First-principles data

hexagonal EuAu3(CN)6·3H2O (P6_3/mcm, No. 193) by r2SCAN+rVV10 -> Fermi-level DOS projected onto H 1s orbitals (per eV per H atom) 0.001
Co2Zr3B2N3 (I4/mmm) by r²SCAN -> Fermi-level DOS projected onto Co 3d orbitals (per eV per Co atom) 0.95, Fermi-level DOS projected onto Zr 4d orbitals (per eV per Zr atom) 0.51, Fermi-level DOS projected onto B 2p orbitals (per eV per B atom) 0.072, Fermi-level DOS projected onto N 2p orbitals (per eV per N atom) 0.10